Formula  Space group  System  Functional  Remark  Result
As2Se3  C2/m  interstitial H  r2SCAN+rVV10 with HSE06 band edges  a lower state may be missing; this method missed its lab check  ε(−1/+1) − Ev 0.65 eV; Ec − ε(−1/+1) 0.41 eV
inverse spinel Zn₂SnO₄  P4₁22  In substituting for Zn, at the 4a Wyckoff position with 6 O nearest neighbours, average distance 2.13 Å  HSE06 + a hydrogenic model with r2SCAN's band mass  the host's gap may be too narrow; this method missed its lab check  ε(0/+1) − Ev 3.30 eV; Ec − ε(0/+1) 0.03 eV
monoclinic InGaZnO₄  P2/m  F at an interstitial site, ordered cation arrangement, net magnetization 3 μB (q = +2), 2 μB (q = +1), local-minimum rather than ground-state structure for q = +1  HISS  the same atoms are lower as another defect; this method missed its lab check  ε(+1/+2) − Ev 0.53 eV; Ec − ε(+1/+2) 3.52 eV
In3AlAs4  P-43m  O on As's site, an ordered alloy  r2SCAN+rVV10 with HSE06 band edges  spin-orbit coupling matters here, and is left out; this method missed its lab check  ε(−1/+1) − Ev 0.75 eV; Ec − ε(−1/+1) 0.28 eV